crystal & space group & functional & zero-frequency birefringence at the independent-particle level & static refractive index in the independent-particle approximation \\
\hline
Hg8Sb3O4F15 & P-1 & r²SCAN with independent particles and HSE06's gap, at long wavelengths & 0.177 & 1.84 \\